Nb2PtRh5 [Fmm2, no. 42] (close pair) was studied in r2SCAN+SOC (remark: doubtful: the average over energy may be far from the value at the Fermi level itself, and can even change the other way), where its DOS near EF (about ±0.4 eV) equals 0.570 states/eV per atom.
Within HISS, Sb_Nb (site 2 of 2) in Nb3SnS6 [P6322, no. 182] (1 in 12) is found to have a DOS near EF (about ±0.4 eV) of 0.250 states/eV per atom.
Neutral V_Sb in TaPd9Sb2 [P4/mmm, no. 123] (24-atom cell) was studied in r2SCAN-L, where its DOS near EF (about ±0.4 eV) equals 0.448 states/eV per atom.
Sr_Ca in CaAgZn4 [F-43m, no. 216] (1 in 4) was studied in PBEsol, where its DOS near EF (about ±0.4 eV) equals 0.391 states/eV per atom.
W substituting for Mo in A15 Mo3Ge [Pm-3n] (16.7% W) was studied in PBEsol, where its DOS near EF (about ±0.4 eV) equals 0.498 states/eV per atom.
Within r2SCAN, Ti substituting for V in VZrCN [R-3m] (1 in 8) is found to have a DOS near EF (about ±0.4 eV) of 0.414 states/eV per atom.
Within optB86b-vdW, LaPd4Se2 [P42/mnm] is found to have a DOS near EF (about ±0.4 eV) of 0.503 states/eV per atom.
Within LDA, Cd_Cr (4-fold site) in Cr23C6 [Fm-3m, no. 225] (1 in 23) is found to have a DOS near EF (about ±0.4 eV) of 0.897 states/eV per atom.
Within SOGGA, Ba2CuGa3Al4 [C222] is found to have a DOS near EF (about ±0.4 eV) of 0.371 states/eV per atom.
Within LDA, C15 TiCo2 [Fd-3m] is found to have a DOS near EF (about ±0.4 eV) of 1.427 states/eV per atom.
Within SOGGA, Sr6AuN [C2/m, no. 12] is found to have a DOS near EF (about ±0.4 eV) of 0.786 states/eV per atom.
Within PBEsol, Ni_Pd (site 4 of 4) in Pd9CuBi2 [P4/mmm, no. 123] (1 in 18) is found to have a DOS near EF (about ±0.4 eV) of 0.714 states/eV per atom, a spin polarization near the Fermi level of -9.00 %, a total magnetization of the cell of 0.934 Bohr magnetons and a highest spin moment of any atom of 0.398 Bohr magnetons.
Within r2SCAN+D3(BJ)-ATM+SOC, a neutral Zn-on-Cu antisite (site 1 of 2) in PtCu6Zn [P4/mmm] (32-atom cell) is found to have a DOS near EF (about ±0.4 eV) of 0.275 states/eV per atom.
Ta2W3S8Se2 [Cm, no. 8] was studied in BEEF-vdW, where its DOS near EF (about ±0.4 eV) equals 0.248 states/eV per atom.
Within optB88-vdW, neutral Li_i in GaGe2Sb [I-42d, no. 122] (32-atom cell) is found to have a DOS near EF (about ±0.4 eV) of 0.197 states/eV per atom.
Neutral V_S (next to 4 Ni) in Ni6AgS8 [R-3, no. 148] (30-atom cell) was studied in SOGGA, where its DOS near EF (about ±0.4 eV) equals 0.575 states/eV per atom.